With r²SCAN, we obtain for Rb3NbTeS3 (F-43m) a r2SCAN electronic dielectric constant of 3.93. Calculations on a (0001) slab of Ni5Mo2TeO14 (R3) with r2SCAN+U+rVV10 yield a semilocal ionization energy of 8.33 eV and an electron affinity Eea calculated with a semilocal XC functional of 5.79 eV. Calculations on Y3BiTi4O14 (C2/c) with GGA-PBEsol yield a formation enthalpy of -3.14 eV/atom. With r2SCAN+rVV10, we obtain for ordered Hf0.3125Ti0.6875O2 (I-4m2) a bulk elastic modulus of 198 GPa. Calculations on Ba3Ta2O7 (I4/mmm) with r²SCAN yield a mean atomic volume of 15.0 Å^3/atom. Calculations on ordered MgHf0.5Ti0.5N2 (C2/c) with r2SCAN+rVV10 yield a modulus of elasticity of 374 GPa. With r²SCAN, we obtain for NaMg6Hf6VB28 (P6/m) a largest site-resolved magnetic moment of 0.80 μB, a μ_0M_s of 0.00 T, an abs(P(EF)) of 0.00 % and an energy change from FM to the most stable non-FM ordering of -8.2 meV per magnetic atom. With r²SCAN, we obtain for Ca9ReO9 (P4/nmm) a computed bandgap energy of 0.00 eV. Calculations on H_i in Sc7Al9O24 (Cm) with r²SCAN yield an effective volume of one added hydrogen atom of 6.3 Å3 and a change in total magnetic moment of the cell on adding one H atom of 0.99 μB. Calculations on Sc2Ta3Ge4 (Pnma) with r²SCAN yield a calculated density of 9.77 g/cm^3, an E_compound − E_competing phases of -68 meV/atom, a cohesive energy of the solid of 5.96 eV/atom and a total DOS at the Fermi energy of 0.30 per eV per atom. With GGA-PBEsol, we obtain for Zr24AsO47 (P1) a rigidity modulus of 89 GPa and a modulus of elasticity of 228 GPa. Calculations on Zr4Fe7Si (P-3m1) with r²SCAN yield a largest site-resolved magnetic moment of 2.69 μB, a μ_0M_s of 0.79 T, an abs(P(EF)) of 0.00 % and an energy change from FM to the most stable non-FM ordering of 5 meV per magnetic atom. Calculations on a (2 0 -5) slab of Sc4Zr9S24 (Cm) with r2SCAN+rVV10 (remark: may be polar) yield a γ_surf of 0.75 J m-2. With HSE06, we obtain for SrCo7F16 (Fm-3m) (remark: the magnetic order is undecided) a largest site-resolved magnetic moment of 2.73 μB, a μ_0M_s of 0.13 T and an energy change from FM to the most stable non-FM ordering of -9 meV per magnetic atom. Calculations on La5YIr3 (Cm) with r²SCAN yield a formation enthalpy of -0.68 eV/atom. Calculations on TiSiN2 (Pmma) with r²SCAN yield a mean atomic volume of 9.7 Å^3/atom. With r2SCAN+U, we obtain for RaCu2O4 (P4/mnc) a mean atomic volume of 16.7 Å^3/atom. Calculations on Si on P's site in MgAl2GeP4 (Pmn21) with the study of a defect (r2SCAN, against HSE06's band edges) yield a defect formation energy E_f (EF at midgap, most favorable chemical potentials) of 2.65 eV. Calculations on RhZr2Te6 (P-3m1) with r²SCAN yield a mean atomic volume of 29.7 Å^3/atom. Calculations on Nb3Os2Ir3 (P4_2/n) with r²SCAN yield a bulk elastic modulus of 298 GPa. With r²SCAN, we obtain for Hf6N2Po (C2221) a weighted surface energy of the Wulff shape of 0.59 J m-2, a percentage of total facet area from the dominant form in the equilibrium morphology of 78 %, a flatness of the equilibrium crystal shape of 6.3, an equilibrium crystal shape (ECS) elongation of 1.04, a degree of sphericity of the equilibrium crystal habit of 0.54 and an E_form (5 nm NP) of -0.802 eV/atom. With HSE06, we obtain for Na2ZnSi2P4 (P-4m2) a computed bandgap energy of 0.95 eV. With r²SCAN, we obtain for a (2 2 1) slab of Ca2GaSb(BO3)4 (P-1) (on: cation) (remark: with the H2O split) a cation-site H2O adsorption energy of -2.09 eV and a relative energy of adsorption ΔEad(H2O) − ΔEad(NH3) at a surface metal or metalloid ion of -0.25 eV. With the study of a defect (r2SCAN, along one configuration coordinate), we obtain for Ni_Cu in RbLiCuAlSnS5 (P222_1) a room-temperature spectral width of the acceptor emission of 0.31 eV and a defect Huang-Rhys factor S of 7.9.